HfO2 [No. 31], (100) slab, 6.8-Å-thick slab | r²SCAN | ionization potential: 6.01 eV
CsCl-type IrAl, W_Ir defect, 1/16 substitution | HSE (remark: doubtful: a missing or small moment may come from starting with too little spin, or none) | substitution energy: 2.90 eV
Cd6Zn2S2AsSe5 [No. 6], dopants close together | GAM (remark: doubtful) | net spin moment of the cell: 0.222 μB | largest spin moment on one atom: 0.040 μB
SrPt3P [No. 12], K_Sr defect, 1/6 substitution | GGA-PBEsol | substitution energy: 2.34 eV
RuCoNi2 [No. 187], Cu_Ru defect, 25% Cu substitution | GGA-PBEsol | density of states within about 0.4 eV of the Fermi level: 1.300 states/eV per atom | spin polarisation near the Fermi level: -37.88 % | net spin moment of the cell: 11.88 μB | largest spin moment on one atom: 1.775 μB
HfZr2 [No. 191] | BLYP | density of states within about 0.2 eV of the Fermi level: 0.852 states/eV per atom | mean Fermi velocity: 3.487 10⁵ m/s
HgZn2S2Se [No. 160], (11-20) slab, 9.8-Å-thick slab | HSE | calculated smallest direct gap: 2.081 eV
SrMg5P4 [No. 164] | MACE-MPA-0 (machine-learned potential) | energy of formation: -0.79 eV per atom
Sc2Ir3Ga [No. 164] | r²SCAN | lattice constant a: 4.442 Å | lattice constant c: 10.89 Å
InGeI3 [No. 63] | GGA-PBEsol | calculated widest gap near the Fermi level: 1.292 eV | calculated gap between filled and empty levels: 1.292 eV
SrHfPd2 [P4/mmm], (110) surface, 7.2 Å film | r²SCAN | mean distance to the nearest neighbour: 2.826 Å | distance between the film's outermost nuclei: 5.888 Å | shortest distance between two atoms: 2.648 Å
Pt3In2 [No. 194], Hg_In defect (site 2 of 3), 1/16 substitution | r²SCAN (remark: doubtful) | substitution energy: 1.40 eV